Calculated properties

formula; space group; functional; result
AcPtAl4Si2; P4/mmm; r2SCAN; DOS at the Fermi level (SOC included) 0.26 per eV per atom
La2Ni4Ge3P; P-4m2; r2SCAN; "Fermi-level DOS projected onto La 5d orbitals (per eV per La atom) 0.67; Fermi-level DOS projected onto La 4f orbitals (per eV per La atom) 0.090; Fermi-level DOS projected onto Ni 3d orbitals (per eV per Ni atom) 0.62; Fermi-level DOS projected onto Ge 4s orbitals (per eV per Ge atom) 0.045; Fermi-level DOS projected onto Ge 4p orbitals (per eV per Ge atom) 0.40; Fermi-level DOS projected onto P 3p orbitals (per eV per P atom) 0.23"